Calculated properties

* a-InGaZnO₄ obtained at a quenching rate of 270 K ps⁻¹, Ga atom (bonded to 5 O at 1.85 to 2.03 Å) (the lower in coupling of 2 such), defect-free, quenched sample 3: r²SCAN with semicore states (remark: such values missed their lab check; a learned potential made the glass) gallium-71 quadrupolar coupling C_Q -19.5 MHz